Simulation summary

At the DFT (r2SCAN) level, a (100)-oriented surface of Rb2NbO3F [#107] (film thickness 4.0 Å) shows an electron affinity of 0.58 eV.

According to PET-OMat-S (machine-learned potential), Ni2AuIn4 [#166] has a shear modulus (Hill average) of 24.21 GPa, a Young's modulus (Hill average) of 65.39 GPa, an elastic constant C11 of 95.37 GPa, an elastic constant C12 of 57.32 GPa, an elastic constant C13 of 59.46 GPa and an elastic constant C33 of 114.5 GPa.

According to OFR2, La5P4Sb [#12] has a calculated band gap of 0.00 eV.

According to PET-MAD-S 1.6 (machine-learned potential), IrZn8 [#139] (remark: without LO-TO splitting) has a highest zone-center phonon frequency of 191 cm⁻¹.